- ZnTl2Se4 (space group I-42m): r2SCAN+rVV10 mean electron effective mass 0.06 m_e
- tetragonal Ag1 Cl4 Cu3 (space group I-42m, tetragonal): r²SCAN mean electron effective mass 0.27 m_e
- Lu4O4HF3 (space group Pm): r²SCAN (remark: doubtful) mean electron effective mass 1.39 m_e
- tetragonal Cu1 In1 S4 Si1 (space group I-4, tetragonal): optB88-vdW mean electron effective mass 0.25 m_e
- tetragonal Be2 S4 Se1 Zn3 (space group I-4m2, tetragonal): vdW-DF2 mean electron effective mass 0.22 m_e
- rhombohedral Ge1 Na2 O6 Te1 (space group R-3, rhombohedral): TASK mean electron effective mass 0.56 m_e
- trigonal Pt2 S4 Se2 Sn1 (space group P3m1, trigonal): HSE06+D3(BJ) mean electron effective mass 0.54 m_e
- rhombohedral Br1 H1 I1 Y1 (space group R3m, rhombohedral): LDA mean electron effective mass 0.97 m_e
- TaIrSn (space group F-43m): GGA-PBEsol mean electron effective mass 0.27 m_e
- triclinic Cd2 Mg4 S3 Te3 (space group P1, triclinic): TASK mean electron effective mass 0.31 m_e
- monoclinic Br4 Cl2 In1 Sr2 Tl1 (space group Pm, monoclinic): WC mean electron effective mass 0.85 m_e
- orthorhombic Ag2 Se3 Si1 (space group Cmc2₁, orthorhombic): r²SCAN mean electron effective mass 0.15 m_e
- rhombohedral Cl6 Rb1 Sn2 Tl1 (space group R3, rhombohedral): GGA-PBEsol mean electron effective mass 0.76 m_e
- trigonal O4 Si1 Zn2 (space group P-3m1, trigonal): r²SCAN mean electron effective mass 0.34 m_e
- rhombohedral Ag2 Ge1 O6 Te1 (space group R3, rhombohedral): r²SCAN mean electron effective mass 0.27 m_e
- orthorhombic Hf1 O6 Pb2 Ti1 (space group Imm2, orthorhombic): r²SCAN mean electron effective mass 0.41 m_e
- tetragonal As4 Ga5 Sb1 (space group I-4, tetragonal): GGA-PBEsol (remark: doubtful: the gap is so narrow that the bands may be inverted) mean electron effective mass 0.02 m_e
- tetragonal Ag1 Cl2 Rb1 (space group P4/nmm, tetragonal): GGA-PBEsol mean electron effective mass 0.34 m_e
- triclinic Bi1 Br5 I1 Na2 Tl1 (space group P1, triclinic): r²SCAN (remark: doubtful) mean electron effective mass 0.95 m_e
- monoclinic Hg3 Mg2 Se3 Sn1 Te3 (space group Cm, monoclinic): GGA-PBEsol mean electron effective mass 0.08 m_e
- monoclinic Ca1 S3 Sn2 Sr1 Te1 (space group Pm, monoclinic): GGA-PBEsol mean electron effective mass 0.31 m_e
- monoclinic Ga2 In2 S1 Se3 (space group Pm, monoclinic): HSE06+D3(BJ) mean electron effective mass 0.18 m_e
- orthorhombic As1 Be2 P1 Ra1 (space group Cmcm, orthorhombic): LDA (remark: doubtful: the gap is so narrow that the bands may be inverted) mean electron effective mass 0.50 m_e
- orthorhombic Ca1 F1 H3 K2 (space group Immm, orthorhombic): PBEsol+D4 mean electron effective mass 0.74 m_e
- Sr2AuP (space group Fm-3m): r²SCAN mean electron effective mass 0.17 m_e
- Si3Ge2Sn (space group I-4m2): r²SCAN mean electron effective mass 0.28 m_e
- trigonal Cd1 Na2 S2 (space group P3m1, trigonal): BLYP mean electron effective mass 0.17 m_e
- trigonal Be2 Hg1 Mg1 Te4 (space group P3m1, trigonal): rSCAN mean electron effective mass 0.15 m_e
- rhombohedral P2 Ru3 Ti2 (space group R3m, rhombohedral): r2SCAN+SOC mean electron effective mass 0.74 m_e
- orthorhombic Cd4 Mg1 S1 Se4 (space group Imm2, orthorhombic): r²SCAN mean electron effective mass 0.13 m_e
- CsMgAuTe2 (space group Cmme): TASK mean electron effective mass 0.44 m_e
- Ca2SrO3 (space group P-3m1): r²SCAN mean electron effective mass 0.55 m_e